Compound  Space group  Case  Method  Remark  Result
ordered Ge₀.₂₅Si₀.₇₅  P4̄m2, tetragonal  Be dopant on a Ge site (Be_Ge), ordered alloy  HSE06  may be too deep; this method missed its lab check  (−/2−) double acceptor level above the valence band 0.56 eV; (−/2−) double acceptor level below the conduction band 0.36 eV
Ru(0001) surface with a 1/4 ML p(2×2) oxygen adlayer in hcp hollow sites  -  Ta atom (bonded to 5 Cl, and to O of the surface) of intact adsorbed TaCl5, at a coverage of 0.99/nm²  PBEsol ΔSCF on r²SCAN+rVV10 geometries  its lab check passed, but had no case like this; its calibration, in a metal, may not carry over; less sure for a transition metal in a compound  Ta 4f7/2 BE (vs. EF, one-point calibration to experiment) 24.39 eV
reaction of HF with GeH₃–SiH₃ (model compound for SiGe) that cleaves the Ge–Si linkage in aqueous solution  -  adduct-free direct pathway, 1 M etchant, 3 added explicit waters  PBE0-D3(BJ)/SMD//B3LYP-D4  this method missed its lab check  complexation free energy at 25 °C (reactant complex minus separated reactants) 24.6 kJ/mol; Gibbs free energy of the transition state (Ge–F formation, Ge–Si cleavage and H transfer) relative to the separated reactants at 25 °C 168.1 kJ/mol; ΔG of the product complex vs. separated reactants (25 °C) 32.3 kJ/mol
SiBrCl₃* on Si-terminated Mo₅Si₃(110)  -  -  optB88-vdW//rev-vdW-DF2  the same calculation in rev-vdW-DF2 missed its lab check on binding energies  ΔG of adsorption at 200 °C and a pressure of 10 Pa, harmonic adsorbate model 0.71 eV; ΔG of adsorption at 300 °C and a pressure of 10 Pa, harmonic adsorbate model 0.95 eV; ΔG of adsorption at 400 °C and a pressure of 10 Pa, harmonic adsorbate model 1.20 eV
the Ta vacancy on Si/Ta-terminated CuAl2-type Ta2Si(110)  -  ideal cut, lowest-energy termination  r2SCAN  not checked against measurements; a lower path may exist; this ideal face wouldn't be stable in equilibrium  ν0 across [001] from the Vineyard formula 100 THz; magnitude of the imaginary frequency at the saddle point, across [001] 1.7 THz
vacant O site in amorphous In–Ga oxide (In:Ga = 1:5)  -  mean of the values at the individual sites  HSE06 (relaxed in HSE06)  a learned potential made the glass; not checked against measurements  smallest single-jump barrier for the vacancy to move, charge +2 0.70 eV
gas-phase reaction MoO2I2 → MoO2I + I  -  -  optB88-vdW//PBE0-D3(BJ)  not checked against measurements  ΔHr(T = 298 K) 296.1 kJ/mol
monoclinic HfO₂, space group P21/c, doped with aluminum (6.25% of cation sites) and containing 1.56% compensating oxygen vacancies  -  lattice-matched to the polar phase's (001) plane under +2% biaxial strain, own minimum-energy orientation, cation disorder from a single Hf₃₀Al₂O₆₃ SQS  r²SCAN+rVV10  -  Bader charge of Al (average) 2.59 e; Bader charge of Hf (average) 2.72 e; Bader charge of O (average) -1.38 e
non-crystalline InGaZnO₄ formed by cooling at 3 kelvin per picosecond  -  Ga atom (bonded to 4 O; 3.61 Å from the defect) at interstitial H (charge -1; as H on metal; nearest metals In at 1.7 Å, Zn at 2.5 Å, Ga at 2.7 Å, Ga at 2.7 Å and Ga at 3.6 Å)  HSE06 on r²SCAN geometries  such values missed their lab check; a learned potential made the glass; usually not the lowest form at this charge; includes a lasting rearrangement of the glass  ⁷¹Ga quadrupolar coupling constant C_Q 18.8 MHz
decomposition of surface-bound Al(CH₃)₃Cl to surface-bound Al(CH₃)₃ and chlorine adatom on Rh(211)  -  -  harmonic transition-state theory on r²SCAN+rVV10//rev-vdW-DF2  the same calculation in rev-vdW-DF2 missed its lab check on barriers; a pose with a barely broken bond is lower; the saddle is mainly another motion than the bond's breaking; the slab's lower magnetic state isn't used; further bonds break past the saddle  log10(kf/s⁻¹) at 200 °C 10.6; log10(kf/s⁻¹) at 300 °C 11.0; log10(kf/s⁻¹) at 400 °C 11.3
Si-O bond breaking by H2O, with assistance from HF, in the water-solvated Si(OSiH₃)(OH)₂-OSiH₃ cluster model of SiO₂  -  associative attack at 1 molar etchant, with 3 more water molecules included explicitly  PBE0-D3(BJ)/SMD//B3LYP-D4  this method missed its lab check  complexation free energy at 25 °C (reactant complex minus separated reactants) 17.2 kJ/mol; ΔG of TS1 for Si-O bond formation at 25 °C with respect to the separate reactants 68.9 kJ/mol; free energy of intermediate 1 (adduct) at 25 °C with respect to the separated reactants 64.7 kJ/mol; Gibbs energy ΔG at 25 °C of transition state 2 (3 hydrogen transfers) referenced to infinitely separated reactants 87.1 kJ/mol; G(INT2, adduct) − G(separated reactants) at 25 °C 89.5 kJ/mol; G_rel of the 3rd intermediate (adduct, T = 25 °C, zero at isolated reactants) 88.7 kJ/mol
α-phase Al₂O₃(0001) surface after hydroxylation, with an areal density of bridging OH of 15.3 nm⁻²  -  reaction Ru(chd)(CO)3 → Ru(chd)(CO)2* + CO (neutral ligand's displacement; chd = 1,3-cyclohexadiene), surface cell area 1.37 nm²  r²SCAN+rVV10  not checked against measurements  binding energy before reaction (negative if bound) -0.77 eV; E(separated products) − E(separated reactants) 1.26 eV; reaction energy from separated reactants to separated products, best site found 0.58 eV; ΔE_rxn from the separated reactants to the adsorbed products, prior to desorption 1.00 eV; product desorption energy 0.25 eV
Langmuir–Hinshelwood step AlF(a) + H(a) → Al(a) + HF(a) on the Al-terminated (110) face of Al₃Ti  -  -  harmonic transition-state theory on optB88-vdW//rev-vdW-DF2  the same calculation in rev-vdW-DF2 missed its lab check on barriers; a lower path, on which other bonds change too, may exist  log10 k_fwd (s⁻¹ per site, unit coverages) at 200 °C -9.4; log10 k_fwd (s⁻¹ per site, unit coverages) at 300 °C -5.5; log10 k_fwd (s⁻¹ per site, unit coverages) at 400 °C -2.7; log10 of the backward rate constant in site⁻¹ s⁻¹ at 300 °C and unit coverages 9.0
Ir(111) surface carrying 5.2 adsorbed nitrogen atoms per nm², with no termination before adsorption  -  reaction N(g) → N(surface), surface unit cell of 0.76 nm²  r²SCAN+rVV10  this method missed its lab check  mean reaction energy between zero coverage and this coverage -4.99 eV
B in place of one Zr atom 1.1 Å below the Si-terminated ZrSi2(021) surface  -  axes c < a < b, B relaxes off the site  BEEF-vdW on rescaled rev-vdW-DF2 geometries  the same calculation in rev-vdW-DF2 missed its lab check on pure metals; metastable, as a structure with a displaced host atom lies over 1 eV lower; reference state: a host atom moved far off its site; reference state: metastable, as the impurity lies lower away from the site  segregation energy ΔE_seg referenced to a like site 4.6 Å beneath the surface (negative values favour this site) -1.04 eV
N on O's site with added F near the interface of amorphous Al2O3 on amorphous InGaZnO4  -  2.5 Å into the amorphous InGaZnO4 from interface 1  HSE06  one site in one model; shallow levels aren't counted; includes a wider rearrangement of the stack  equilibrium trap charge state with EF at Ev of a-InGaZnO₄ 2 e; stable defect charge for the Fermi level at the bottom of the conduction band of amorphous InGaZnO₄ -2 e
gaseous OsI4  -  name: osmium tetraiodide  ωB97M-V//ωB97X-D3(BJ)  the ion may have a lower form  energy change of the cation on relaxation from the neutral geometry 0.01 eV
amorphous indium gallium zinc oxide with an atomic ratio of In:Ga:Zn = 1:3:6  -  Zn atom (bonded to 4 O; to 5 O without the defect; 3.75 Å from the defect) at interstitial H (charge -1; as H on metal; nearest metals Zn at 1.7 Å, In at 1.9 Å, Zn at 2.8 Å, Zn at 2.9 Å and Zn at 3.2 Å)  LAK on r²SCAN geometries  such values missed their lab check; a learned potential made the glass; usually not the lowest form at this charge  C_Q(⁶⁷Zn) -17.3 MHz
gas-phase dissociation SiH3(dmae) → SiH2(dmae) + H  -  dmae: 2-dimethylaminoethoxo  r²SCAN-D4//ωB97X-D3(BJ)  not checked against measurements  0 K bond dissociation energy 3.60 eV
gaseous V(SiH3)Cl3  -  name: trichloro(silyl)vanadium  r²SCAN-D4//ωB97X-D3(BJ)  not checked against measurements  vertical IE 8.49 eV; IP_ad (cation rearranges during geometry optimization) 7.73 eV; vertical electron affinity EA_v 2.66 eV; electron affinity (adiabatic) 3.30 eV; vertical detachment energy of the anion 3.63 eV
the reaction Al(CH3)3* → Al(CH3)2* + CH3* on Al-terminated RuAl(100) precovered with 22.3 Ru per nm²  -  1.07 nm² cell  rev-vdW-DF2  this method missed its lab check on clean surfaces' barriers; the program warned about an electronic state; an adsorbed state may be short-lived; it may split as it lands; the layer is metastable; no saddle was found on the path  peak energy of the proposed reaction pathway with respect to the adsorbed reactant 0.14 eV
H₃PO₄-promoted Si–N hydrolysis of the silicon nitride model cluster Si(NHSiH₃)₂(NH₂)-NHSiH₃ in water  -  associative attack at 1 molar etchant, with 3 more water molecules included explicitly  r²SCAN-D4/SMD//B3LYP-D4  this method missed its lab check; the change with temperature is unreliable; probably overstates the barrier, as another protonated group would leave first; another path, with a much lower barrier, may be taken instead; ωB97M-V's Si-N barriers are far below those from measured etch rates  log₁₀(k_TST/s⁻¹) per bond (80 °C, [etchant] = 1 M) 5.0; log₁₀(k_TST/s⁻¹) per bond (160 °C, [etchant] = 1 M) 5.6
diamond cubic Si  -  Pt on a lattice site (Pt_Si), charge state +1, 1 unpaired electron  r²SCAN + T-matrix  not checked against measurements; leaves out scattering by the defect's spin or reorientation; rough, as its electronic state depends on the k-points  resonance frequency for phonon scattering 1.8 THz
gaseous MnI2  -  name: manganese diiodide  PBE0-D3(BJ)//ωB97X-D3(BJ)  not checked against measurements  adiabatic IE 9.35 eV; electron affinity (adiabatic) 1.51 eV
amorphous SiO2 with 4.1 OH per nm²  -  reaction O-H* + (O)2GaEt* → (O)3Ga* + C2H6 (later ligand exchange; following O-H* + GaEt3 → O-GaEt2* + C2H6 and then O-H* + O-GaEt2* → (O)2GaEt* + C2H6; the grafted Ga is bonded to two O of the surface), 1.45 nm² cell  transition-state theory on rev-vdW-DF2//r²SCAN+rVV10  r2SCAN+rVV10 missed its lab check on barriers; may be largely strain; one patch of a glass that a learned potential made  log10[k(100 °C)/s⁻¹] -11.0; log10[k(200 °C)/s⁻¹] -6.1; log10[k(300 °C)/s⁻¹] -2.8; log10[k(400 °C)/s⁻¹] -0.6
bare TiN(100)  -  reaction WF6 → WF6* (between the inhibitors) at a full inhibitor layer of aniline (bound by aniline → C6H6N* + ½ H2; 4.5 per nm²), less one molecule per cell,, 1.78 nm² cell  rev-vdW-DF2//r²SCAN+rVV10  not checked against measurements  final-state energy with products adsorbed, relative to reactants at infinite separation -1.92 eV
AuIn2  Fm-3m  r2SCAN structure  HSE06  -  Fermi velocity averaged over the Fermi surface 14.2 ×10⁵ m/s
wurtzite AlN  P63mc  interstitial H, net spin 0 μB at charge +1 and 1 μB at charge 0, in a metastable form at charge +1  r2SCAN  one charge is never the lowest (negative U); one vibration describes it poorly; from an extrapolated curve; such values missed their lab check  Huang-Rhys parameter for charge state 0, from the relaxed geometry of charge state +1 38
a shorted capacitor of polar (Pca21) Hf0.5Zr0.5O2 (001) between W(110) electrodes  -  8 cation planes thick, ordered alloy, bcc W strained to fit the film, abrupt single-domain model, polarization counted from cubic fluorite, with 1/2 O added and 1/2 H added for each outermost cation at its top interface, polarized toward the top interface, at the interface that the polarization points toward  r²SCAN+rVV10  not checked against measurements  2D density of Zr(film)···W(electrode) close contacts 13.9 per nm²; minimum d(Zr–W) across the interface (film Zr, electrode W) 2.93 Å; average contact length d_avg from zirconium in the film to tungsten in the electrode 3.40 Å; 2D density of Hf(film)···W(electrode) close contacts 12.6 per nm²; minimum d(Hf–W) across the interface (film Hf, electrode W) 2.99 Å; average contact length d_avg from hafnium in the film to tungsten in the electrode 3.35 Å
the reaction SiH3N(CH3)2* → SiH2N(CH3)2* + H* on Co/Si-terminated CoSi(100)  -  -  rev-vdW-DF2  this method missed its lab check; it probably has a faster way to split  reaction barrier measured from the adsorbed reactant 0.07 eV; Ea,app (from the gas-phase reactant) -1.98 eV
gaseous RuOF3⁺  -  triplet, cation of: trifluorooxoruthenium  ωB97M-V//ωB97X-D3(BJ)  the singlet is spin-contaminated, so the true gap is probably about twice this  S–T gap E_singlet − E_triplet (without ZPVE) 0.25 eV
Cl on O's site in a stack of orthorhombic Hf0.5Zr0.5O2 between W(001) electrodes with 6.0 more O per nm²  -  1.5 Å from the electrode's outer plane at interface 1, at a site bonded to 1 W + 2 Zr, 7.5×10¹³ per cm²  r2SCAN  one site in one model; the defect moves or rebonds away from this site; only its sign was checked against measurements  electron barrier shift (positive for an increase in effective work function) -0.01 eV